First-principles data

gaseous BH3(thf) (name: trihydrido(tetrahydrofuran)boron) was studied in G0W0@ωB97X-D3(BJ)//ωB97X-D3(BJ) (remark: not checked against measurements), where its EB of occupied level 12 (numbered from the HOMO, degenerate levels grouped) equals 20.6 eV, its EB of occupied level 13 (numbered from the HOMO, degenerate levels grouped) equals 21.1 eV, its EB of occupied level 14 (numbered from the HOMO, degenerate levels grouped) equals 24.8 eV, its EB of occupied level 15 (numbered from the HOMO, degenerate levels grouped) equals 25.9 eV and its EB of occupied level 16 (numbered from the HOMO, degenerate levels grouped) equals 33.6 eV.

The ligand transfer F* + SiHCl(CH3)2 → Cl* + SiHF(CH3)2, which hands Cl to a top Li atom (originally bonded to 5 F) on LiF(100) (1.18 nm² cell) was studied in rev-vdW-DF2//r2SCAN+rVV10 (remark: r2SCAN+rVV10 missed its lab check on barriers; the saddle covers only part of the step), where its activation barrier relative to the adsorbed state equals 0.96 eV, its saddle-point energy relative to the separated reactants equals 0.68 eV and its reverse barrier from the adsorbed products equals 0.14 eV.

Within ωB97M-V/C-PCM//B3LYP-D4, the aqueous cleavage of the B-O bond of BF2-OSi(OH)3 (a cluster model of borosilicate glass) by water (helped by H3PO4) (3 further explicit waters, etchant at 1 mol/L, associative path) (remark: this method missed its lab check) is found to have a ΔG of the first intermediate (adduct) vs. separated reactants at 25 °C of -28.5 kJ/mol.

Within DFT (r2SCAN), Si-doped InSb (F-43m, 4.5×10²⁰ cm⁻³, 3.12% of In sites substituted) (without spin-orbit coupling, r2SCAN+rVV10 cell size and shape kept as before doping, periodically spaced neutral dopants) (remark: not checked against measurements) is found to have a rigid-band EF − E_CBM of the pure host at equal electron concentration of 0.942 eV and a density of states at the Fermi energy for a rigid-band model of the pristine host with equal electron density of 2.6e+21 per eV per cm³.